First-principles data

We ran DFT (r2SCAN) on the 193Ir nuclear gamma resonance (NGR) spectrum of Ca2MnIr2 (space group C2/c) and found that its isomer shift against Ir metal (Ir) is 1.90 mm/s.

When NaMnGe2O6 (space group C2/c) is calculated with r²SCAN+U, the magnetisation is 0.40 T.

We ran DFT (r2SCAN) on V2WRu3 (space group P4/mmm) and found that its mean Bader basin volume (V) is 8.9 Å³, its mean Bader basin volume (W) is 15.3 Å³ and its mean Bader basin volume (Ru) is 16.6 Å³.

We ran r²SCAN+rVV10 on C9H17NO2 (space group P-1) and found that its mean Bader basin volume (C) is 7.4 Å³, its mean Bader basin volume (H) is 5.5 Å³, its mean Bader basin volume (O) is 17.1 Å³ and its mean Bader basin volume (N) is 12.6 Å³.